Calculated properties

r2SCAN+rVV10 predicts that Sb_5 cluster on the clean GaAs(110) surface (lowest-energy structure lying parallel to the surface) (remark: the flat form isn't level) has a shortest intracluster Sb–Sb distance of 2.81 Å, a minimum distance to surface As atoms of 2.62 Å, a Σq_Bader over the cluster atoms of 0.21 e, a ms of the cluster (Hirshfeld, net) of 0.6 μB and a cluster–support adhesion energy, E_adh (gas-phase cluster fixed in the adsorbed geometry as reference, positive for binding) of 6.19 eV.
r2SCAN+rVV10 predicts that a 5-atom Sb cluster on Si(100)-(2×1), with one H on each dimer atom (lowest flat-lying form) (remark: the flat form isn't level) has a shortest intracluster Sb–Sb distance of 2.67 Å, a minimum distance to surface H atoms of 3.05 Å, a Σq_Bader over the cluster atoms of 0.09 e, a ms of the cluster (Hirshfeld, net) of 1.0 μB and a cluster–support adhesion energy, E_adh (gas-phase cluster fixed in the adsorbed geometry as reference, positive for binding) of 0.61 eV.
r2SCAN+rVV10 gives an adsorbed Sb3 cluster on fully H-capped 4H-SiC(0001) (one Si–H bond per top-layer Si) (lowest-energy structure lying parallel to the surface) a shortest intracluster Sb–Sb distance of 2.70 Å, a minimum distance to surface H atoms of 3.15 Å, a Σq_Bader over the cluster atoms of 0.04 e, a ms of the cluster (Hirshfeld, net) of 0.9 μB and a cluster–support adhesion energy, E_adh (gas-phase cluster fixed in the adsorbed geometry as reference, positive for binding) of 0.38 eV.
r2SCAN+rVV10 gives Sb_2 cluster on the clean TaC(100) surface (lowest-energy structure lying parallel to the surface) (remark: the flat form may be barely stable, or a saddle) a shortest intracluster Sb–Sb distance of 2.80 Å, a minimum distance to surface C atoms of 2.72 Å, a Σq_Bader over the cluster atoms of -0.41 e, a ms of the cluster (Hirshfeld, net) of 0.0 μB and a cluster–support adhesion energy, E_adh (gas-phase cluster fixed in the adsorbed geometry as reference, positive for binding) of 3.30 eV.
r2SCAN+rVV10 gives Sb_5 cluster on the clean ZrN(100) surface (lowest-energy 3D or upright configuration) (remark: the program warned about an electronic state) a shortest intracluster Sb–Sb distance of 2.96 Å, a minimum distance to surface N atoms of 2.89 Å, a Σq_Bader over the cluster atoms of -1.88 e, a ms of the cluster (Hirshfeld, net) of 0.0 μB and a cluster–support adhesion energy, E_adh (gas-phase cluster fixed in the adsorbed geometry as reference, positive for binding) of 7.35 eV.
r2SCAN+rVV10 predicts that a 2-atom Sb cluster on monolayer MoTe2 (lowest flat-lying form) has a shortest intracluster Sb–Sb distance of 2.49 Å, a minimum distance to surface Te atoms of 3.73 Å, a Σq_Bader over the cluster atoms of 0.00 e, a ms of the cluster (Hirshfeld, net) of 0.0 μB and a cluster–support adhesion energy, E_adh (gas-phase cluster fixed in the adsorbed geometry as reference, positive for binding) of 0.39 eV.